Computed values

Calculations on a Zn atom (bonded to 4 O; 2.49 Å from the defect) at an O vacancy holding two H (charge +2; as one H on metal and a hydroxyl; the missing O was bonded to 1 Ga and 2 Zn; nearest metals Ga at 2.1 Å, Zn at 2.2 Å, Zn at 2.5 Å, Zn at 3.3 Å and Ga at 3.9 Å) in InGaZnO₄ (amorphous, low density, 5.53 g/cm³) with LAK on r2SCAN geometries (remark: such values missed their lab check; a learned potential made the glass) yield an electric quadrupole interaction constant C_Q(⁶⁷Zn) of -25.8 MHz.

Calculations on the reaction Si-O + HBr → Si-Br + H-O of one molecule with one Si-O bond in amorphous SiO2 (at one 1.62 Å bond picked as typical, with the attacked Si bonded to 4 O, and the leaving O to 2 Si at an angle of 128° to the bond) with transition-state theory on r2SCAN+rVV10 (remark: not checked against measurements; a learned potential made the glass; rough, as the saddle's unstable mode wasn't resolved; no tunnelling or back reaction) yield a log₁₀(k0/s⁻¹) at 900 °C, with the zero-point term absorbed into the prefactor k0 of 12.3.